Computed values

triclinic FeZnP₂O₇ (No. 1) | GGA-PBEsol | incompressibility: 81 GPa
CaCo2SiGe (I4mm) | SevenNet-l3i5 (machine-learned potential) | incompressibility: 100 GPa
NbNi4Al5 (P4/mmm) | GGA-PBEsol | incompressibility: 169 GPa
cubic Pd₇Y (No. 225) | SevenNet-l3i5 (machine-learned potential) | incompressibility: 155 GPa
hexagonal AuAgK₂Te₂ (No. 187) | N12 | incompressibility: 27 GPa
hexagonal scandium monosulfide (ScS) (No. 194) | r²SCAN | incompressibility: 104 GPa
MgY3S (Pm-3m) | GGA-PBEsol | incompressibility: 63 GPa
orthorhombic AgCu (No. 59) | PET-OMat-S (machine-learned potential) | incompressibility: 109 GPa
orthorhombic ZnAu₂ (No. 36) | GGA-PBEsol | incompressibility: 137 GPa
hexagonal Cu₃Nb₄ (No. 191) | MACE-MPA-0 (machine-learned potential) | incompressibility: 169 GPa
rhombohedral Sn₃TiS₅Se₃ (No. 160) | MACE-MPA-0 (machine-learned potential) | incompressibility: 32 GPa
tetragonal CuKCs₄O₂Se (No. 123) | GGA-PBEsol | incompressibility: 22 GPa
orthorhombic Ni₅CoSc₂B₄ (No. 65) | MACE-MPA-0 (machine-learned potential) | incompressibility: 200 GPa
tetragonal BiPbLi (No. 129) | PET-OMAD-S+D3(BJ) (machine-learned potential) | incompressibility: 43 GPa
MnReAl10 (Imm2) | GGA-PBEsol | incompressibility: 129 GPa
orthorhombic ZnInScMg (No. 47) | GGA-PBEsol | incompressibility: 67 GPa
triclinic CdAu₂GeSe₂S₂ (No. 1) | GGA-PBEsol | incompressibility: 26 GPa
monoclinic BiSb₃Se₄Te₂ (No. 6) | rVV10 | incompressibility: 35 GPa
orthorhombic ordered YP₀.₂₅Sb₀.₇₅ (No. 65) | r²SCAN | incompressibility: 69 GPa
Zr4CO3 (Pm-3m) | GGA-PBEsol | incompressibility: 235 GPa
cubic Ni₅Sc (No. 216) | GGA-PBEsol | incompressibility: 186 GPa
CoPt5Fe2 (I4/mmm) | GGA-PBEsol | incompressibility: 249 GPa
CsGeP (P3m1) | PET-OMat-S+D3(BJ) (machine-learned potential) | incompressibility: 32 GPa
orthorhombic Cd₄BeSSe₄ (No. 44) | GGA-PBEsol | incompressibility: 58 GPa
orthorhombic NbTaAu₃Ag₃S₈ (No. 21) | PET-MAD-S 1.6 (machine-learned potential) | incompressibility: 27 GPa
monoclinic Cd₄BeMgSe₂Te₄ (No. 5) | r²SCAN | incompressibility: 46 GPa
rhombohedral Sn₃Si₄Ge₇ (No. 160) | PET-MAD-S 1.6 (machine-learned potential) | incompressibility: 64 GPa
Ca2RhPdGa (Imm2) | HSE | incompressibility: 69 GPa
rhombohedral GaBiF₆ (No. 148) | GGA-PBEsol | incompressibility: 13 GPa
hexagonal ZnRbAs (No. 187) | GGA-PBEsol | incompressibility: 34 GPa
chalcopyrite magnesium silicon phosphide (No. 122) | r²SCAN | incompressibility: 80 GPa
tetragonal GeMoO₄ (No. 109) | GGA-PBEsol | incompressibility: 226 GPa